Ca₂Sc₂O₅ (P4/mmm, tetragonal) by rigid-ion Morse (force field) -> atomic volume 13.9 Å3/atom